Simulation summary

monoclinic BaRhBi (C2/m, monoclinic) / r2SCAN meta-GGA / compression modulus: 40 GPa
monoclinic Gd2Si2O7 (P21/c, monoclinic), point defect Mn_{i} / r2SCAN meta-GGA / binding energy of an extra manganese atom to the host lattice: -4.61 eV / volume change on inserting one Mn atom: 18.6 Å3 / change in the cell's net magnetic moment due to a single manganese interstitial: 3 μB
hexagonal TiCrC2(10-10) surface (P63/mmc, hexagonal) / r2SCAN meta-GGA (remark: on (10−10), next to Cr) / r²SCAN co-adsorption energy of adjacent H2 fragments: 0.17 eV
monoclinic Li3Zn2SbO6 (C2/m, monoclinic) / r2SCAN+rVV10 / magnetic moment per atom: 0.0 μB/atom
hexagonal SrPd2Pt3(10-10) surface (P6/mmm, hexagonal) / DFT (PBEsol) / work function φ: 3.3 eV
Pb5Zr3Ti2O15 (Cm) / r2SCAN meta-GGA / ΔHf: -2.6 eV per atom
monoclinic Sc4N2S3 (C2/m, monoclinic) / r2SCAN meta-GGA / cell volume per atom: 17 Å3/atom
triclinic In3AsSe6 (P-1, triclinic) / r2SCAN+rVV10 / cell volume per atom: 27 Å3/atom
monoclinic Ag2HgGeTeSe3 (Cm, monoclinic), point defect V_{Ag}^0 / r2SCAN meta-GGA / change in total supercell magnetisation on introducing a vacancy: 0.00 μB
rhombohedral BaSnO3 (R-3, rhombohedral) / a fit to the RPA's screening (on r2SCAN's bands) / screening wave vector: 1.37 Å⁻¹
CaRh2O4 (Pnma) / r2SCAN+rVV10 / magnetic moment per atom: 0.0 μB/atom
Zr3SiO8 (I-42m) / r2SCAN meta-GGA / ΔHf: -3.5 eV per atom
CaHf4N6 (Cmcm) / r2SCAN meta-GGA / magnetic moment per atom: 0.0 μB/atom
orthorhombic C3S2 (Cmce, orthorhombic) / r2SCAN+rVV10 / modulus of elasticity in shear: 4 GPa / elastic modulus (E): 10 GPa
bcc V / r2SCAN meta-GGA / modulus of elasticity in shear: 30 GPa / elastic modulus (E): 86 GPa [measured: shear modulus 46.7 GPa (A2), Young's modulus 124 GPa]
cubic Rh7Sb (Fm-3m, cubic) / r2SCAN meta-GGA / magnetic moment per atom: 0.0 μB/atom
Sr3Hf2O7 (Ccce) / evGW0 / theoretical band gap: 6.5 eV
rhombohedral Ba3Sc4O9(01-12) surface (R-3m, rhombohedral) / r2SCAN meta-GGA / ionisation energy: 4.4 eV
rhombohedral Sc16O15 (R-3m, rhombohedral) / r2SCAN+rVV10 / theoretical band gap: 0.0 eV
Ca3ScAlSi3O12 (Ia-3) / r2SCAN+U / magnetic moment per atom: 0.0 μB/atom
β-CoSn3 / r2SCAN meta-GGA / modulus of elasticity in shear: 47 GPa / elastic modulus (E): 109 GPa [measured: CoSn3 (phase not stated): Young's modulus 98 GPa]
Ti2In2N (R-3m) / r2SCAN+rVV10 / crystallographic density Dx: 6.93 g cm⁻³ / energy above the convex hull of competing phases: 35 meV/atom / atomization energy per atom: 4.96 eV per atom / density of states at the Fermi energy: 0.54 per eV per atom
rhombohedral Mg4Se3S (R3m, rhombohedral) / QSGW / theoretical band gap: 5.4 eV
YAgBi2 (P4/nmm), (001) surface / r2SCAN meta-GGA / work function φ: 4.4 eV
Zr4TiN5 (C2/m) / r2SCAN meta-GGA / crystallographic density Dx: 6.91 g cm⁻³ / energy above the convex hull of competing phases: 46 meV/atom / atomization energy per atom: 7.04 eV per atom / density of states at the Fermi energy: 0.37 per eV per atom
Ag8Ga7TiO16 (R-3m) / HSE06 hybrid DFT / ΔHf: -1.4 eV per atom
tetragonal GaAlSb2 (P-4m2, tetragonal), point defect Be_{i} / r2SCAN+rVV10, against HSE06's band edges / EC − ED: 0.41 eV / depth of the deepest CTL from the closest band edge: 0.41 eV
triclinic (C6H13N2)(H2AsO4)·H2O (P-1, triclinic) / G₀W₀@r2SCAN / theoretical difference between the direct and fundamental G0W0 band gaps without excitonic effects: 0.04 eV
Sc2Pd3Ag3 (P63/mmc), (0001) surface / r2SCAN meta-GGA / E_surf: 1.2 J m⁻²
LiCoAsO4 (Pnma) / r2SCAN+U / modulus of elasticity in shear: 48 GPa / elastic modulus (E): 123 GPa
hexagonal Ta2V3Ge (P63/mmc, hexagonal) / r2SCAN meta-GGA / modulus of elasticity in shear: 70 GPa / elastic modulus (E): 189 GPa
ScTe (Fm-3m) / r2SCAN meta-GGA / magnetic moment per atom: 0.0 μB/atom